Simulation summary

Calculations on Be substituting for Sn in α-PbO2-type SnO2 (Pbcn) (1 in 8) with HSE06 (remark: doubtful: it includes the strain energy of another functional's geometry) yield a substitution energy of 3.8 eV.
With MACE-MPA-0 (machine-learned potential), we obtain for Sb substituting for Se (Sb$_{\mathrm{Se}}$) in chalcopyrite copper indium diselenide (1 in 16) a substitution energy of 1.1 eV.
Calculations on Ti substituting for V (site 6 of 6) in MgV2O4 (P3m1) (1 in 12) with vdW-DF-cx (remark: doubtful: it includes the strain energy of another functional's geometry) yield a substitution energy of -1.8 eV.
Calculations on P substituting for S (P$_{\mathrm{S}}$) (4-fold site) in VTiS$_3$ (P2$_1$/m) (1 in 18) with PET-OMat-S (machine-learned potential) yield a substitution energy of 1.3 eV.
With SCAN+rVV10, we obtain for Ni substituting for Au (Ni$_{\mathrm{Au}}$) in ZnAu$_2$Pt (P4/mmm) (1 in 16) (remark: doubtful: it includes the strain energy of another functional's geometry) a substitution energy of 0.0 eV.
With r2SCAN+SOC, we obtain for zinc-site boron (site 6 of 7) in MgSe$_{2}$Te$_{6}$Zn$_{7}$ (No. 8) (substituted fraction x = 1/14) (remark: doubtful: it includes the strain energy of another functional's geometry) a substitution energy of 3.9 eV.
Calculations on C substituting for B in Mo2FeB2 (P4/mbm) (1 in 12) with MACE-MPA-0 (machine-learned potential) yield a substitution energy of 1.7 eV.
Calculations on Ge substituting for Au (Ge$_{\mathrm{Au}}$) in Au$_4$Ti (C2/m) (1 in 24) with HSE06 yield a substitution energy of 1.3 eV.
Calculations on Ag substituting for Mg (Ag$_{\mathrm{Mg}}$) (site 3 of 3) in ordered BaMg$_2$Sn$_{1.5}$Ge$_{0.5}$ (C222) (1 in 12) with vdW-DF2 (remark: doubtful: it includes the strain energy of another functional's geometry) yield a substitution energy of 0.6 eV.
With r2SCAN+SOC, we obtain for In substituting for Ge in Ru4GeSi3 (P4/mmm) (1 in 4) (remark: doubtful) a substitution energy of 0.8 eV.
Calculations on Ta substituting for Ti (Ta$_{\mathrm{Ti}}$) in dititanium carbide (I4$_1$/amd) (1 in 16) with HSE06 yield a substitution energy of 0.1 eV.
Calculations on In substituting for Sn (In$_{\mathrm{Sn}}$) in WSnO$_5$ (C2) (1 in 4) with GAM (remark: doubtful: it includes the strain energy of another functional's geometry) yield a substitution energy of 1.9 eV.
Calculations on Zn substituting for Au (Zn$_{\mathrm{Au}}$) in AuNaTe (P6$_3$/mmc) (1 in 8) with PET-OMat-S (machine-learned potential) yield a substitution energy of 0.0 eV.
Calculations on S substituting for N (next to 6 Ta) in Ta2Nb4C3N3 (P-3m1) (1 in 12) with r2SCAN yield a substitution energy of 2.1 eV.
Calculations on Ga substituting for B (Ga$_{\mathrm{B}}$) (9-fold site) in NbZrB$_2$ (C2) (1 in 14) with MS-PBEl yield a substitution energy of 1.7 eV.
With HSE06, we obtain for Hf substituting for Ta (Hf$_{\mathrm{Ta}}$) in ditantalum silicide (I4/mcm) (1 in 16) a substitution energy of -0.1 eV.
With HSE06, we obtain for S substituting for O (S$_{\mathrm{O}}$) (2-fold site) in Al$_5$N$_3$O$_3$ (Pmm2) (1 in 12) (remark: doubtful: it includes the strain energy of another functional's geometry) a substitution energy of 3.3 eV.
With PET-MAD-S 1.6 (machine-learned potential), we obtain for Se substituting for Te in Ca3NTe (R-3m) (1 in 7) a substitution energy of -0.1 eV.
Calculations on La substituting for Ba (La$_{\mathrm{Ba}}$) (next to 4 Al and 8 Ga) in ordered BaGa$_{1.5}$Al$_{0.5}$ (Fmmm) (1 in 8) with OFR2 (remark: doubtful: it includes the strain energy of another functional's geometry) yield a substitution energy of -0.3 eV.
With MACE-MPA-0 (machine-learned potential), we obtain for Si substituting for In (site 8 of 8) in Mg2In4Ga (P1) (1 in 16) a substitution energy of 0.7 eV.
With HSE06, we obtain for Hf substituting for vanadium (Hf$_{\mathrm{V}}$) in VAg$_2$AsO$_6$ (P-1) (1 in 4) (remark: doubtful: it includes the strain energy of another functional's geometry) a substitution energy of -1.2 eV.
Calculations on Mn substituting for Ta (Mn$_{\mathrm{Ta}}$) in 6H-Ta$_2$Ba$_4$O$_9$ (P6$_3$/m) (1 in 4) with r2SCAN yield a substitution energy of 6.0 eV.
Calculations on Sr substituting for Ca (Sr$_{\mathrm{Ca}}$) in brownmillerite-type dicalcium aluminate (1 in 8) with HSE06 (remark: doubtful: it includes the strain energy of another functional's geometry) yield a substitution energy of 0.5 eV.
Calculations on Cu substituting for Ag in SrAg2GeS4 (I222) (1 in 8) with PBEsol yield a substitution energy of -0.1 eV.